| Formula | System | Method | Remark | σ of the defect formation energy E^f over all sampled sites for q = +1 [eV] | σ of the defect formation energy E^f over all sampled sites for q = -1 [eV] |
|---|---|---|---|---|---|
| N on O's site in amorphous InGaZnO4 of low density (4.75 g/cm³) | Fermi level at the conduction band minimum, against ½N2 and ½O2 | DD-PBE0 | a learned potential made the glass; not checked against measurements, and a related check on crystals missed | 0.51 | 0.32 |